| compound | space group | system | method | result |
|---|---|---|---|---|
| rhombohedral LiAlC2O6 | R-3 | - | G0W0 from r2SCAN | calculated band gap by G0W0 8.70 eV |
| trigonal GaIn2Te3 | P-3m1 | - | r2SCAN+rVV10 | formation energy -0.42 eV/atom |
| InAl3Sb4 | P-43m | interstitial H | the study of a defect (r2SCAN, against HSE06's band edges) | defect's formation energy in mid-gap, under the growth that favours it 1.79 eV |
| Ba4LaIn2HfO10 | P4/mmm | - | DFT-r2SCAN | net magnetic moment 0.00 μB/atom |